DFT results

- Rb<sub>3</sub>TlCl<sub>6</sub> in P2<sub>1</sub>/c: HSE06 calculated direct band gap 3.57 eV, calculated band gap with SOC 3.56 eV, calculated spin-orbit-corrected direct band-gap energy 3.56 eV
- SrPtF<sub>6</sub> in R-3: HSE06 calculated direct band gap 5.00 eV, calculated band gap with SOC 4.72 eV, calculated spin-orbit-corrected direct band-gap energy 4.79 eV
- Mn(CO3)(SO4) in P21/m: HSE06 calculated direct band gap 2.20 eV
- Ti<sub>3</sub>SIBr<sub>6</sub> in P3m1: HSE06 calculated direct band gap 2.14 eV, calculated band gap with SOC 1.90 eV
- Li2Ba3V2O7Cl4 in C2/m: HSE06 calculated direct band gap 4.59 eV, calculated band gap with SOC 4.54 eV
- Ba<sub>3</sub>InCmS<sub>6</sub> in R-3c: HSE06 calculated direct band gap 3.48 eV, calculated band gap with SOC 3.33 eV
- Ag<sub>2</sub>AlF<sub>5</sub> in Immm: HSE06 calculated direct band gap 3.62 eV, calculated band gap with SOC 3.49 eV
- In<sub>2</sub>TeO<sub>6</sub> in P4<sub>2</sub>/mnm: r2SCAN calculated direct band gap 1.36 eV, calculated band gap with SOC 1.36 eV